When the band of the rock of CH3 bonded to C (mixed with the rock of CH2 bonded to two C; rock of CH2 bonded to C and Si; one mode per cell) at the reacting site after the step Si-H* + Si(nPr)Cl3 → Si-Si(nPr)Cl2* + HCl on hydrogen-terminated silicon (100)-(2×1) with one hydrogen atom at each end of every dimer (cell area 1.2 nm²) is calculated with r2SCAN+rVV10 (remark: the product may have lower forms), the vibrational frequency in the harmonic approximation is 802 cm⁻¹ and the harmonic band position after H → D exchange is 617 cm⁻¹.
When the band of the O-H stretch of OH bonded to Hf and Si (one mode per cell) at the reacting site before the step Hf-O-H* + ZnEt2 → Hf-O-ZnEt* + C2H6 (earlier: HfCl4 binds at O-H and loses Cl as HCl, then H2O replaces the grafted group's Cl with OH, releasing HCl (three times)) on low-cristobalite SiO2(101) (single-silanol coverage: 4.9 nm⁻²) (cell area 1.6 nm²) is calculated with rev-vdW-DF2 (remark: such values missed their lab check in r2SCAN+rVV10), the vibrational frequency in the harmonic approximation is 3574 cm⁻¹.
We ran RPBE at r2SCAN's lattice on Si on In's site next to a vacancy of In in CuAu-I ordered InGaAs2 in P-4m2 (In and Ga in alternate (001) planes (the real alloy is mostly random), charge -1, Cs symmetry, local vibrational mode: the 2nd highest of 3) and found that its ω_harm (64-site cell, 1 k-point) is 337 cm⁻¹.
When the band of the antisymmetric deformation of CH3 bonded to C (mixed with the antisymmetric deformation of CH3 bonded to N; 12 modes per cell) at the reacting site after the step N-H* + Mo(NtBu)2(NMe2)2 → N-Mo(NtBu)2(NMe2)* + HNMe2 on NH2/NH-terminated β-Si3N4(0001) (6.0 NH2 nm⁻², 6.0 NH nm⁻²) (cell area 1.5 nm²) is calculated with r2SCAN+rVV10 (remark: such values missed their lab check in r2SCAN+rVV10; the product may have lower forms), the intensity-weighted average harmonic wavenumber is 1479 cm⁻¹ and the harmonic band position after H → D exchange is 1061 cm⁻¹.